r²SCAN+rVV10 run on La₄N₂S₃ [C2/m] finished: root-mean-square displacement of La along one axis at 298 K = 0.080 angstrom, root-mean-square displacement of N along one axis at 298 K = 0.089 angstrom, root-mean-square displacement of S along one axis at 298 K = 0.101 angstrom
r²SCAN+rVV10 run on CaSn2F6 [P-1] (remark: has imaginary modes) finished: most imaginary phonon frequency = -22 cm-1, maximum phonon wavenumber = 522 cm-1, highest Γ-point LO phonon wavenumber = 522 cm-1
r²SCAN+rVV10 run on defect chalcopyrite mercury selenogallate [I-4] finished: root-mean-square displacement of Hg along one axis at 0 K = 0.043 angstrom, root-mean-square displacement of Ga along one axis at 0 K = 0.045 angstrom, root-mean-square displacement of Se along one axis at 0 K = 0.044 angstrom
DFT-r2SCAN run on Sr₂SnN₂ [Cmce], at 600 K finished: 50% thermal conductivity accumulation frequency at 100 nm grain size = 57 cm-1, 90% thermal conductivity accumulation frequency at 100 nm grain size = 144 cm-1
DFT-r2SCAN run on SrCa₄S₅ [C2/m] finished: root mean square displacement (RMSD) of Sr along the crystallographic a axis at 298 K = 0.086 angstrom, root-mean-square displacement of strontium atoms along b at 298 K = 0.084 angstrom, root-mean-square displacement of strontium along the c axis at 298 K = 0.085 angstrom, root mean square displacement (RMSD) of Ca along the crystallographic a axis at 298 K = 0.090 angstrom, root-mean-square displacement of calcium atoms along b at 298 K = 0.090 angstrom, root-mean-square displacement of calcium along the c axis at 298 K = 0.090 angstrom
HSE06 + SOC run on HfZr₃O₈ [P-1], electrons finished: peak relaxation-time-normalized power factor at 300 K = 8.1 ×10¹⁰ W/(m K² s), peak relaxation-time-normalized power factor at 600 K = 18 ×10¹⁰ W/(m K² s), peak relaxation-time-normalized power factor at 900 K = 28 ×10¹⁰ W/(m K² s)
r²SCAN + SOC run on lithium strontium hexafluoroaluminate (LiSAF), holes (remark: The holes are so heavy that they may hop rather than move in bands, which the calculation assumes) finished: S (900 K, doping 1e+18 cm⁻³) = 970 uV/K, S (900 K, doping 1e+19 cm⁻³) = 772 uV/K, S (900 K, doping 1e+20 cm⁻³) = 574 uV/K, S (900 K, doping 1e+21 cm⁻³) = 375 uV/K
DFT-r2SCAN run on BaB5O7F3 [Cmc21], at 300 K finished: κph = 1.1 W/(m K), monoisotopic lattice thermal conductivity = 1.2 W/(m K), lattice thermal conductivity including grain-boundary scattering (100 nm grains) = 1.1 W/(m K), thermal diffusivity due to phonons = 0.58 mm²/s, constant-volume heat capacity = 1.95 MJ/(m³ K), anharmonic phonon line width in % of frequency (heat-capacity-weighted average) = 5.5
r²SCAN+U run on cadmium ferrite (CdFe₂O₄), at 300 K finished: κph = 10 W/(m K), monoisotopic lattice thermal conductivity = 10 W/(m K), lattice thermal conductivity including grain-boundary scattering (100 nm grains) = 5.7 W/(m K), thermal diffusivity due to phonons = 3.7 mm²/s, constant-volume heat capacity = 2.78 MJ/(m³ K), anharmonic phonon line width in % of frequency (heat-capacity-weighted average) = 2.4
DFT-r2SCAN run on Sc₃Sb₂Te [Immm] finished: critical temperature Tc (Coulomb pseudopotential μ* = 0.10) = 0.00 K, critical temperature Tc (Coulomb pseudopotential μ* = 0.16) = 0.00 K
r²SCAN + SOC run on Cu₂SnSe₂S [Cmc2₁] (remark: The undoped crystal's own electrons and holes change the coefficient by 10 μV/K or more up to 10¹⁹ per cm³ at 300 K, up to 10²⁰ at 600 K and up to 10²⁰ at 900 K, and the second set's often at heavier doping and lower temperature too. Those values, of which some even have their sign reversed, hang on the gap, and on giving electrons and holes the same relaxation time. r2SCAN usually makes a gap too narrow. HSE06 gives these bands a gap of 0.43 eV) finished: c-axis electrical conductivity per relaxation time σ/τ of the undoped material at 300 K = 0.84 ×10¹⁸ per Ω m s, c-axis electrical conductivity per relaxation time σ/τ of the undoped material at 600 K = 2.6 ×10¹⁸ per Ω m s, c-axis electrical conductivity per relaxation time σ/τ of the undoped material at 900 K = 5.3 ×10¹⁸ per Ω m s
r²SCAN and r²SCAN+rVV10 run on BaAu₂SiSe₄ [I222] (remark: signs depend on the cell's orientation) finished: clamped-ion electro-optic coefficient r41 = -1.24 pm/V, clamped-ion electro-optic coefficient r52 = -1.08 pm/V, clamped-ion electro-optic coefficient r63 = -0.99 pm/V
r²SCAN and HSE06 run on MgZnPdF₆ [P-31c] finished: optical dielectric constant = 2.45, ionic dielectric constant = 3.51, refractive index = 1.56, refractive index anisotropy (Δn) = 0.008, reflectivity below the band gap = 0.048, electronic contribution to the polarizability = 8.38 Å³ per formula unit
DFT-r2SCAN run on Sr2Sb2O5 [Pnma] finished: root-mean-square displacement of Sr along one axis at 0 K = 0.041 angstrom, root-mean-square displacement of Sb along one axis at 0 K = 0.037 angstrom, root-mean-square displacement of O along one axis at 0 K = 0.063 angstrom
DFT-r2SCAN run on NaInS₂ [R-3m], at 300 K finished: lattice contribution to the thermal conductivity parallel to a = 3.4 W/(m K), LTC along the b-axis = 3.4 W/(m K), κL,c = 1.9 W/(m K)
DFT-HSE06 run on AgGaSeS [I2₁2₁2₁] finished: optical dielectric constant = 6.35, refractive index = 2.52, refractive index anisotropy (Δn) = 0.053, reflectivity below the band gap = 0.187, electronic contribution to the polarizability = 14.1 Å³ per formula unit